Calculated properties

Q: What does MACE-MPA-0 (machine-learned potential) give for Zn<sub>2</sub>GeAs<sub>3</sub> [#8]?
A: The incompressibility is 55 GPa.

Q: What does DFT-r2SCAN give for V<sub>3</sub>Ag<sub>2</sub> [#139]?
A: The incompressibility is 143 GPa.